In-Ga-Zn oxide (amorphous, 4:2:3 metal atomic ratio), In atom (with a share of the trapped electrons; neighbours O at 2.13, 2.17 and 2.25 Å; nearest metal In at 2.95 Å; 1.88 Å from the defect) at an O vacancy with one H 3.5 Å away (charge -1; as H on metal; the missing O was bonded to 3 In and 1 Zn; the metals nearest to the vacant site are In at 1.9 Å, In at 2.2 Å, In at 2.2 Å, In at 2.4 Å and Zn at 2.9 Å); r2SCAN (remark: not checked against measurements; a learned potential made the glass; it may ionize in a larger cell; metals trap two of the electrons, and in HSE06 such forms are almost never as stable as charge +1; without the cell's charged background, about 0.2 eV higher per unit of positive charge; with the core hole its sign may differ); In 1s BE shift (initial state only) vs. mean In BE of the defect-free film: 0.18 eV; initial-state In 1s core-level binding energy shift relative to the same atom in the defect-free structure: -0.01 eV
amorphous In-Ga oxide (In:Ga = 2:1), In atom (bonded to 5 O; to 6 O without the defect; 2.87 Å from the defect) at an O vacancy with one H 4.1 Å away (charge -1; as H on metal; the missing O was bonded to 1 In and 2 Ga; the metals nearest to the vacant site are In at 1.6 Å, In at 1.6 Å, In at 2.9 Å, In at 3.2 Å and Ga at 3.5 Å); r2SCAN (remark: not checked against measurements; a learned potential made the glass; metals trap two of the electrons, and in HSE06 such forms are almost never as stable as charge +1; without the cell's charged background, about 0.2 eV higher per unit of positive charge; with the core hole its sign may differ); In 1s BE shift (initial state only) vs. mean In BE of the defect-free film: 0.81 eV; initial-state In 1s core-level binding energy shift relative to the same atom in the defect-free structure: 0.22 eV